Calculated properties

Q: What does rev-vdW-DF2 give for the reaction Co(acac)3* + H* → Co(acac)2* + Hacac* on Al/Co-terminated CoAl(110) (Hacac: acetylacetone (enol), acac: acetylacetonate) (remark: this method puts whole depositions too far uphill; the program warned about an electronic state)?
A: The energy change of the surface reaction, each species adsorbed on its own is -1.06 eV.

Task: estimate the RPBE//rev-vdW-DF2 result for the elementary step CC(O)CHC(CF₂)O* → CC(O)CHC(CF)O* + F* on the Al/Cu-terminated η2-CuAl(001) surface, with cell axes ordered b < c < a (remark: not checked against measurements; the surface itself rearranges).
Answer: energy change of the surface reaction, each species adsorbed on its own -1.39 eV

Task: estimate the r²SCAN+rVV10//rev-vdW-DF2 result for the reaction Rh(acac)(cod)* + O* → Rh(cod)* + CH3C(O)2CHC(CH3)O* on Rh(211) (acac: acetylacetonate, cod: 1,5-cyclooctadiene) (remark: this method puts whole depositions too far uphill; the slab's lower magnetic state isn't used).
Answer: energy change of the surface reaction, each species adsorbed on its own -0.06 eV

Task: estimate the optB88-vdW//rev-vdW-DF2 result for the reaction Cu(dmap)2* → Cu(CH3N(CH3)CH2CH(CH2)O)(dmap)* + H* on Al-terminated θ-CuAl2(001) (dmap: 1-dimethylamino-2-propoxide) (remark: this method puts whole depositions too far uphill; a bond is so stretched that an adsorbate may be little more than its pieces).
Answer: energy change of the surface reaction, each species adsorbed on its own 0.53 eV

Task: estimate the HSE06-D3(BJ)//r²SCAN+rVV10 with a ωB97M-V cluster correction result for the etch step (*Ge)Ge(OH)3 + H2O(g) + NH3(g) → *GeH + Ge(OH)4(g) + NH3(g) (H2O breaking the last Ge-Ge back bond, with NH3 as the proton's relay; once the site has reacted with 2 H2O) on Ge(100)-(2×1), with one H on each dimer atom (1.28 nm² cell) (remark: not checked against measurements; may include the relief of strain in an etched pit).
Answer: E(separated products) − E(separated reactants) 0.26 eV, energy of reaction from infinitely separated reactants to surface-bound products prior to desorption -0.41 eV and E(both gaseous products desorbed) − E(both adsorbed) 0.67 eV

Task: estimate the rev-vdW-DF2 result for chlorine loss from adsorbed SiBr₃Cl (SiBr₃Cl* → SiBr₃* + Cl*) on the Mo/Si-terminated (110) slab of tetragonal MoSi₂ (remark: not checked against measurements).
Answer: energy change of the surface reaction, each species adsorbed on its own -0.44 eV

Task: estimate the r²SCAN+rVV10 result for the reaction Si-OH + HBr → Si-Br + H2O of one molecule with one Si-OH bond in amorphous SiO₂ containing one OH for every six silicon atoms (simulated as Si₃₆O₇₅H₆) (mean from a sample of 3 typical bonds) (remark: this method missed its lab check on reaction energies; the glass is a bond-switching model; at some sites it includes a lasting rearrangement of the glass).
Answer: ΔE_rxn (vs. free molecule + empty glass, by-product removed to the gas phase, negative = favourable) 0.53 eV

Q: What does HSE06-D3(BJ)//r²SCAN+rVV10 give for the ligand transfer F* + Al(C2H5)3 → C2H5* + AlF(C2H5)2, which hands C2H5 to a top Al atom (originally bonded to 5 F) on surface site with coordination number 5 on α-AlF₃(011̄2) (simulation cell with a 1.92 nm² cross-section parallel to the surface) (remark: not checked against measurements; the product has a lower form)?
A: The ΔE_rxn from the most strongly bound state found to the separated products is 3.33 eV.

Task: estimate the optB88-vdW//rev-vdW-DF2 result for the reaction AlH(CH3)2* → Al(CH3)2* + H* on Al-terminated γ-TiAl(110) precovered with 17.5 F per nm² (1.37 nm² cell) (remark: this method puts whole depositions too far uphill; the surface itself rearranges; an adsorbed state may be short-lived; it may split as it lands; the layer has a lower arrangement that the search missed; the search may have missed a lower arrangement of the layer; may include a further rebuilding of the surface).
Answer: energy change of the surface reaction, each species adsorbed on its own -0.76 eV

Q: What does RPBE//rev-vdW-DF2 give for the reaction cyclo[C(CH3)(SiI)CHCHCHCH]* → (MeCp)* + SiI* on Sc/Si-terminated ScSi(010) (axes c < a < b) (remark: not checked against measurements)?
A: The energy change of the surface reaction, each species adsorbed on its own is -3.29 eV.

Task: estimate the r²SCAN on r²SCAN+rVV10 geometries result for the reaction Si-C + HBr → Si-Br + H-C of one molecule with one Si-C bond in hydrogenated amorphous silicon carbide (a-SiC:H, 42 at.% H, Si₄₀C₄₄H₆₀ cell) (bond length 1.89 Å, site chosen for a low product, attacked atom Si (4 C), leaving atom C (1 H, 3 Si, at 84°, 113° and 116° to the bond)) (remark: the same calculation in r2SCAN+rVV10 missed its lab check on reaction energies; the glass is a bond-switching model).
Answer: overall reaction energy from the free gas molecule and guest-free glass to the product (negative if downhill) -1.14 eV

Task: estimate the r²SCAN+rVV10//rev-vdW-DF2 result for the reaction Zr(CH3CH(CH2)CH3)CpCl2* → ZrCpCl2* + CH3CH(CH2)CH3* on Al-terminated D023-ZrAl3(110) (remark: this method puts whole depositions too far uphill).
Answer: energy change of the surface reaction, each species adsorbed on its own -0.79 eV